First-principles data

Q: What does r2SCAN+rVV10 give for Mg3Ga2Se6 (R3)?
A: The formation energy is -1.07 eV/atom.

Task: estimate the r2SCAN meta-GGA result for LaMnSi (P4/nmm) (no spin).
Answer: formation energy -0.31 eV/atom